* the reactant complex of the gas-phase protolysis Ir(acac)(cod) + HN(CH3)2 → Ir(N(CH3)2)(cod) + Hacac, singlet; Hacac: acetylacetone (enol), acac: acetylacetonate, cod: 1,5-cyclooctadiene: r2SCAN-D4//ωB97X-D3(BJ) (remark: not checked against measurements) 298 K enthalpy referenced to the isolated reactants -19.4 kJ mol⁻¹
* reactant adduct in the vapor-phase protolysis step InCl3 + CH3CH2OH → In(CH3CH2O)Cl2 + HCl, S = 0: r2SCAN-D4//ωB97X-D3(BJ) (remark: not checked against measurements) 298 K enthalpy referenced to the isolated reactants -98.3 kJ mol⁻¹
* product complex of the gas-phase protolysis ScCp2Cl + HI → ScCpClI + CpH, S = 0: PW6B95-D3(BJ)//ωB97X-D3(BJ) (remark: not checked against measurements) 298 K enthalpy referenced to the isolated reactants -64.3 kJ mol⁻¹
* reactant complex of the gas-phase ligand exchange TaH3Cp2 + Zn(C2H5)2 → TaH2(C2H5)Cp2 + ZnH(C2H5), S = 0: PBE0-D3(BJ)//ωB97X-D3(BJ) (remark: not checked against measurements) 298 K enthalpy referenced to the isolated reactants -50.6 kJ mol⁻¹
* encounter complex of Pt(CH3)2(CO)2 and SiHCl preceding the gas-phase insertion that yields Pt(SiHClCH3)(CH3)(CO)2, S = 0: PW6B95-D3(BJ)//ωB97X-D3(BJ) (remark: not checked against measurements) 298 K enthalpy referenced to the isolated reactants -71.5 kJ mol⁻¹
* the reactant complex of the gas-phase ligand exchange Pt(CH3)2(CO)2 + AlH3 → PtH(CH3)(CO)2 + AlH2(CH3), singlet: r2SCAN-D4//ωB97X-D3(BJ) (remark: not checked against measurements) 298 K enthalpy referenced to the isolated reactants -48.7 kJ mol⁻¹
* intermediate of the gas-phase ligand exchange Ti(N(CH3)2)2Cl2 + AlH3 → TiH(N(CH3)2)2Cl + AlH2Cl, S = 0, new bonds formed and old bonds not yet broken: ωB97M-V//ωB97X-D3(BJ) (remark: not checked against measurements) 298 K enthalpy referenced to the isolated reactants -90.5 kJ mol⁻¹
* an intermediate of the gas-phase insertion B(CH3)3 + GeH2 → CH3B(CH3)GeH2CH3, singlet, with both the old and the new bonds: r2SCAN-D4//ωB97X-D3(BJ) (remark: not checked against measurements) 298 K enthalpy referenced to the isolated reactants -65.4 kJ mol⁻¹
* reactant complex of the gas-phase abstraction Ir(cod)Cp + H → Ir(cyclo[CH2CH2CHCHCH2CHCHCH])Cp + H2, doublet; cod: 1,5-cyclooctadiene: ωB97M-V//ωB97X-D3(BJ) (remark: not checked against measurements) 298 K enthalpy referenced to the isolated reactants -62.4 kJ mol⁻¹
* reactant adduct in the vapor-phase protolysis step RuF5 + CH3OH → Ru(CH3O)F4 + HF, spin quartet: r2SCAN-D4//ωB97X-D3(BJ) (remark: not checked against measurements) 298 K enthalpy referenced to the isolated reactants -166.0 kJ mol⁻¹
* product complex of the vapor-phase ligand redistribution NbH2F3 + SiH4 → NbH3F2 + SiH3F, S = 0: r2SCAN-D4//ωB97X-D3(BJ) (remark: not checked against measurements) 298 K enthalpy referenced to the isolated reactants -12.9 kJ mol⁻¹
* initial complex of ScHBr2 with SiH4 on the gas-phase ligand-exchange pathway to ScH2Br + SiH3Br, S = 0: PBE0-D3(BJ)//ωB97X-D3(BJ) (remark: not checked against measurements) 298 K enthalpy referenced to the isolated reactants -40.7 kJ mol⁻¹
* product complex of the vapor-phase ligand redistribution TiHF3 + SiH4 → TiH2F2 + SiH3F, S = 0: r2SCAN-D4//ωB97X-D3(BJ) (remark: not checked against measurements) 298 K enthalpy referenced to the isolated reactants 72.3 kJ mol⁻¹
* the reactant complex of the gas-phase ligand exchange HfH3F + BH3 → HfH4 + BH2F, singlet: ωB97M-V//ωB97X-D3(BJ) (remark: not checked against measurements) 298 K enthalpy referenced to the isolated reactants -227.5 kJ mol⁻¹
* initial complex of ReF6 with Al(CH3)2Cl on the gas-phase ligand-exchange pathway to ReClF5 + Al(CH3)2F, doublet state: PBE0-D3(BJ)//ωB97X-D3(BJ) (remark: not checked against measurements; strong spin-orbit coupling is left out) 298 K enthalpy referenced to the isolated reactants -24.7 kJ mol⁻¹
* gas-phase reactant complex of WOF4 + HN(CH3)2 -> WO(N(CH3)2)F3 + HF (protolysis), S = 0: PW6B95-D3(BJ)//ωB97X-D3(BJ) (remark: not checked against measurements) 298 K enthalpy referenced to the isolated reactants -117.7 kJ mol⁻¹
* the reactant complex of the gas-phase protolysis Ta(NH2)2Cl3 + NH3 → Ta(NH2)3Cl2 + HCl, singlet: PBE0-D3(BJ)//ωB97X-D3(BJ) (remark: not checked against measurements) 298 K enthalpy referenced to the isolated reactants -97.4 kJ mol⁻¹
* intermediate of the gas-phase ligand exchange Ti(CH3)CpCl2 + Al(CH3)3 → Ti(CH3)2CpCl + Al(CH3)2Cl, S = 0, new bonds formed and old bonds not yet broken: ωB97M-V//ωB97X-D3(BJ) (remark: not checked against measurements) 298 K enthalpy referenced to the isolated reactants -20.3 kJ mol⁻¹
* reactant complex of the gas-phase ligand exchange Pt(acac)2 + Al(CH3)2Cl → Pt(acac)Cl + Al(acac)(CH3)2, singlet; acac: acetylacetonate: PW6B95-D3(BJ)//ωB97X-D3(BJ) (remark: not checked against measurements; a run didn't converge) 298 K enthalpy referenced to the isolated reactants -82.8 kJ mol⁻¹
* the product complex of the gas-phase ligand exchange IrCl3 + AlI3 → IrCl2I + AlClI2, triplet: ωB97M-V//ωB97X-D3(BJ) (remark: not checked against measurements; strong spin-orbit coupling is left out) 298 K enthalpy referenced to the isolated reactants -239.1 kJ mol⁻¹
* initial complex of Ta(CH3)3Cl2 with AlCl3 on the gas-phase ligand-exchange pathway to Ta(CH3)2Cl3 + Al(CH3)Cl2, S = 0: ωB97M-V//ωB97X-D3(BJ) (remark: not checked against measurements) 298 K enthalpy referenced to the isolated reactants -74.7 kJ mol⁻¹
* product complex of the gas-phase protolysis Mo((CH3)3CN)2(N(CH3)2)2 + HI → Mo((CH3)3CN)2(N(CH3)2)I + HN(CH3)2, S = 0: PW6B95-D3(BJ)//ωB97X-D3(BJ) (remark: not checked against measurements) 298 K enthalpy referenced to the isolated reactants -139.6 kJ mol⁻¹
* product complex for the gas-phase protonolysis reaction ReF6 + H2O2 → Re(OOH)F5 + HF, doublet state: PW6B95-D3(BJ)//ωB97X-D3(BJ) (remark: not checked against measurements; strong spin-orbit coupling is left out) 298 K enthalpy referenced to the isolated reactants -64.0 kJ mol⁻¹
* intermediate of the gas-phase ligand exchange Rh(EtCp)(cod) + Al(CH3)3 → Rh(CH3)(cod) + Al(EtCp)(CH3)2, singlet, with both the old and the new bonds; cod: 1,5-cyclooctadiene: PW6B95-D3(BJ)//ωB97X-D3(BJ) (remark: not checked against measurements) 298 K enthalpy referenced to the isolated reactants 14.0 kJ mol⁻¹
* the product complex of the gas-phase protolysis PtF6 + HN(CH3)2 → Pt(N(CH3)2)F5 + HF, triplet: PBE0-D3(BJ)//ωB97X-D3(BJ) (remark: not checked against measurements; strong spin-orbit coupling is left out) 298 K enthalpy referenced to the isolated reactants -322.6 kJ mol⁻¹
* initial complex of GaHF2 with AlH3 on the gas-phase ligand-exchange pathway to GaH2F + AlH2F, S = 0: PW6B95-D3(BJ)//ωB97X-D3(BJ) (remark: not checked against measurements) 298 K enthalpy referenced to the isolated reactants -85.8 kJ mol⁻¹
* intermediate minimum on the potential energy surface for the gas-phase ligand exchange Sn(CH3)Cl + Al(CH3)3 → Sn(CH3)2 + Al(CH3)2Cl, S = 0, new bonds formed and old bonds not yet broken: PBE0-D3(BJ)//ωB97X-D3(BJ) (remark: not checked against measurements) 298 K enthalpy referenced to the isolated reactants -91.9 kJ mol⁻¹
* product complex of the gas-phase abstraction Al(CH3CH(CH3)O)(CH3)2 + O → Al(CH3CH(CH2)O)(CH3)2 + OH, spin multiplicity 3: PBE0-D3(BJ)//ωB97X-D3(BJ) (remark: not checked against measurements) 298 K enthalpy referenced to the isolated reactants -222.4 kJ mol⁻¹
* reactant complex of the gas-phase ligand exchange MoH2(EtCp)2 + Zn(C2H5)2 → MoH(C2H5)(EtCp)2 + ZnH(C2H5), S = 0: ωB97M-V//ωB97X-D3(BJ) (remark: not checked against measurements) 298 K enthalpy referenced to the isolated reactants -52.0 kJ mol⁻¹
* reactant adduct in the vapor-phase protolysis step Nb(OH)Cl4 + H2O → Nb(OH)2Cl3 + HCl, S = 0: ωB97M-V//ωB97X-D3(BJ) (remark: not checked against measurements) 298 K enthalpy referenced to the isolated reactants -71.3 kJ mol⁻¹
* the reactant complex of the gas-phase protolysis Ru(Me-amd)2(CO)2 + (CH3)3CNH2 → Ru((CH3)3CNH)(Me-amd)(CO)2 + HMe-amd, singlet; HMe-amd: N,N'-dimethylacetamidine, Me-amd: N,N'-dimethylacetamidinate: r2SCAN-D4//ωB97X-D3(BJ) (remark: not checked against measurements) 298 K enthalpy referenced to the isolated reactants -33.8 kJ mol⁻¹
* initial complex of Hf(CH3)2I2 with Al(CH3)3 on the gas-phase ligand-exchange pathway to Hf(CH3)3I + Al(CH3)2I, S = 0: PBE0-D3(BJ)//ωB97X-D3(BJ) (remark: not checked against measurements) 298 K enthalpy referenced to the isolated reactants -76.3 kJ mol⁻¹